Crystal, Case, Method, Remark, Mean length of the stretching bonds [Å]
α-cristobalite SiO2(101) with 4.9 single silanols per nm², "band of the C-C stretch of CH bonded to two C and Ru (the lower in wavenumber of 2 such; one mode per cell) at the reacting site after the step O-H* + RuCp2 → O-Ru(C5H5)* + CpH, 1.6 nm² cell", rev-vdW-DF2, the product may have lower forms, 1.441